FePt2Ni (P4/mmm), +2% biaxial strain in the (110) plane | GGA-PBEsol | strain normal to the (110) plane: -1.316 %
MgZn3O4 (Cm), -2.4% biaxial strain in the (100) plane | rigid-ion Morse (force field) | lowest optical phonon at the zone centre (negative if imaginary): 102.0 cm⁻¹
Cd1 Fe2 O6 Si1 (P-3m1, No. 164) | GGA-PBEsol | density of states within about 0.2 eV of the Fermi level: 0.445 states/eV per atom | spin polarisation near the Fermi level: -60.29 %
Al2 Hf2 Mn1 Mo1 (Amm2, No. 38), -1% biaxial strain in the (010) plane | GGA-PBE | density of states within about 0.4 eV of the Fermi level: 0.825 states/eV per atom | spin polarisation near the Fermi level: -3.05 % | largest spin moment on one atom: 2.417 μB | energy relative to the unstrained cell: 2.924 meV/atom | mean in-plane stress, positive in tension: -2.752 GPa
S1 Sb2 Te2, 2D form | PW91 | mean electron mass: 0.16 m_e
α-SnO | PBEsol+D3(BJ) | density of states within about 0.2 eV of the Fermi level: 0.084 states/eV per atom
Bi2 Mn1 Se4 (C2/m, No. 12), -1.5% biaxial strain in the (001) plane, other dimensions held | GGA-PBE | net moment: 0.71 μB/atom
rock-salt TiC (Fm-3m), at 8 GPa | r²SCAN | density of states within about 0.2 eV of the Fermi level: 0.127 states/eV per atom | melting point: 3481 K; vs expt.: TiC (halite, Fm-3m) at ambient pressure: melting point = 3065 °C
As1 H1 Li4 (I41/a, No. 88) | PBE+D3 | bulk modulus: 32 GPa
Br6 Rh1 Ru1 (P-31m, No. 162) | PBE+D3(BJ) | largest spin moment on one atom: 0.684 μB
Al3 Ga1 In2 N6 (Cm, No. 8), +3% shear strain between [100] and [010] | HSE06@PBE | calculated smallest direct gap: 2.800 eV
Mg1 S1 Se4 Zn4 (Imm2, No. 44) | GGA-PBEsol | calculated smallest direct gap: 1.466 eV